First-principles data

crystal  symmetry  method  result
V4MoMn3  P4/mmm  r2SCAN  mean atoms-in-molecules (AIM) charge on V 0.60 e; mean atoms-in-molecules (AIM) charge on Mo -0.73 e; mean atoms-in-molecules (AIM) charge on Mn -0.56 e
Tl3PaPu2Te6  C2/m  r2SCAN+rVV10  mean atoms-in-molecules (AIM) charge on Tl 0.49 e; mean atoms-in-molecules (AIM) charge on Pa 1.86 e; mean atoms-in-molecules (AIM) charge on Pu 1.50 e; mean atoms-in-molecules (AIM) charge on Te -1.05 e
orthorhombic Ir$_{3}$Rh  #65  r2SCAN  mean atoms-in-molecules (AIM) charge on Rh 0.15 e; mean atoms-in-molecules (AIM) charge on Ir -0.05 e
orthorhombic AlZn$_{2}$ZrHf  #38  r2SCAN  mean atoms-in-molecules (AIM) charge on Hf 1.06 e; mean atoms-in-molecules (AIM) charge on Zr 1.10 e; mean atoms-in-molecules (AIM) charge on Zn -0.96 e; mean atoms-in-molecules (AIM) charge on Al -0.25 e